Simulation summary

Crystal	System	Method	Remark	⁷¹Ga NMR quadrupolar coupling parameter C_Q [MHz]
amorphous Ga-Zn-O with Ga:Zn = 1:1	Ga atom (bonded to 4 O; 3.84 Å from the defect) at interstitial H (charge -1; as H on metal; nearest metals Zn at 1.6 Å, Zn at 2.2 Å, Zn at 2.4 Å, Zn at 2.8 Å and Ga at 2.8 Å)	LAK on r2SCAN geometries	such values missed their lab check; a learned potential made the glass; usually not the lowest form at this charge; includes a lasting rearrangement of the glass	-10.5
amorphous In-Ga-O with In:Ga = 1:2	Ga atom (bonded to 4 O at 1.76 to 1.92 Å), quenched structure 7, no defects	r2SCAN with semicore states	such values missed their lab check; a learned potential made the glass; the sign means little, as η is near 1	-20.9
amorphous In-Ga-O with In:Ga = 2:1	Ga atom (bonded to 4 O and 1 H; to 4 O without the defect; 1.76 Å from the defect) at an O vacancy holding two H (charge +2; as one H on metal and a hydroxyl; the missing O was bonded to 2 In and 2 Ga; nearest metals Ga at 1.8 Å, Ga at 1.9 Å, In at 2.7 Å, In at 3.2 Å and Ga at 3.5 Å)	HSE06 on r2SCAN geometries	such values missed their lab check; a learned potential made the glass; includes a lasting rearrangement of the glass	15.5
a-InGaZnO4 (cooling rate 3 K/ps)	Ga atom (bonded to 4 O at 1.84 to 1.92 Å), quenched structure 6, no defects	r2SCAN with semicore states	such values missed their lab check; a learned potential made the glass	12.9
amorphous oxide with a metal composition of In:Ga:Zn = 1:3:2	Ga atom (bonded to 4 O; 3.80 Å from the defect) at an O vacancy holding one H (charge -1; as H on metal; the missing O was bonded to 2 Ga and 1 Zn; nearest metals Ga at 1.5 Å, Ga at 1.6 Å, Zn at 2.0 Å, Ga at 3.5 Å and Zn at 3.5 Å)	HSE06 on r2SCAN geometries	such values missed their lab check; a learned potential made the glass; metals trap two of the electrons, and in HSE06 such forms are almost never as stable as charge +1	-15.2
amorphous In-Ga-O with In:Ga = 1:1	Ga atom (bonded to 5 O at 1.84 to 2.01 Å), quenched structure 6, no defects	LAK on r2SCAN geometries	such values missed their lab check; a learned potential made the glass; the sign means little, as η is near 1	-14.1
amorphous oxide with a metal composition of In:Ga:Zn = 3:1:2	Ga atom (bonded to 4 O; 3.76 Å from the defect) at two interstitial H from a split H2 (charge 0; as one H on metal and a hydroxyl; the metals nearest to either H are Zn at 1.6 Å, Zn at 1.9 Å, Ga at 2.3 Å, Zn at 2.5 Å and In at 2.7 Å)	HSE06 on r2SCAN geometries	such values missed their lab check; a learned potential made the glass; includes a lasting rearrangement of the glass	-15.9
amorphous Ga-Zn oxide (Ga:Zn = 5:1)	Ga atom (bonded to 4 O; to 5 O without the defect; 3.95 Å from the defect) at an O vacancy (charge 0; the missing O was bonded to 3 Ga and 1 Zn; nearest metals Ga at 1.4 Å, Ga at 1.8 Å, Zn at 2.6 Å, Ga at 2.8 Å and Ga at 3.5 Å)	HSE06 on r2SCAN geometries	such values missed their lab check; a learned potential made the glass; includes a lasting rearrangement of the glass	11.2
amorphous In-Ga oxide (In:Ga = 1:5)	Ga atom (bonded to 4 O; 3.82 Å from the defect) at an O vacancy holding one H (charge +1; as H on metal; the missing O was bonded to 3 Ga; nearest metals Ga at 1.7 Å, Ga at 2.1 Å, Ga at 2.2 Å, Ga at 3.4 Å and Ga at 3.6 Å)	LAK on r2SCAN geometries	such values missed their lab check; a learned potential made the glass; the structure isn't a minimum in HSE06	25.1
amorphous Ga2O3	Ga atom (bonded to 4 O at 1.84 to 1.87 Å) (the lower in coupling of 2 such), quenched structure 5, no defects	r2SCAN with semicore states	such values missed their lab check; a learned potential made the glass	-14.3
amorphous Ga-Zn-O with Ga:Zn = 1:2	Ga atom (bonded to 4 O at 1.81 to 1.89 Å) (the higher in coupling of 2 such), quenched structure 4, no defects	r2SCAN with semicore states	such values missed their lab check; a learned potential made the glass	16.1
amorphous In-Ga-Zn oxide (In:Ga:Zn = 1:4:1)	Ga atom (bonded to 5 O at 1.85 to 2.06 Å), defect-free, quenched sample 8	LAK on r2SCAN geometries	such values missed their lab check; a learned potential made the glass	-20.5